crystal  theory  adsorption energy of the last O atoms [eV]  mean O adsorption energy [eV]
niobium (110) surface with adsorbed O from an O2 exposure of 3 × 10⁻⁶ Torr·s at 700 K  PET-MAD (a learned potential)  -5.87  -5.75
chemisorbed O on 1 ML Pt/Ir(111) after dosing 300 L of O2 at 250 K  r²SCAN (VASP)  -0.727  -0.66